Computed values

When orthorhombic Si10VW4(010) surface [Fmmm, orthorhombic] (7.8 Å film) is calculated with r2SCAN, the work function is 4.54 eV.
We ran MS-B86bl on orthorhombic Co3FeGe(001) surface [Cmcm, orthorhombic] (4.0 Å film) and found that its work function is 4.37 eV.
When trigonal RuV2(10-10) surface [P-3m1, trigonal] (10.7 Å film) is calculated with r2SCAN, the work function is 3.92 eV.
We ran PBEsol on a (110) surface slab of Hf3Pd2Ru (about 9 Å thick, with Cu for the outermost Pd) and found that its work function is 4.00 eV.